DFT results

* Sc2In2AlN5 (No. 12): DFT-r2SCAN V/N 11.3 Å^3/atom